Simulation summary

Tb2Mg in I4/mmm by r2SCAN => Tb site magnetic moment without 4f moments 0.21 μB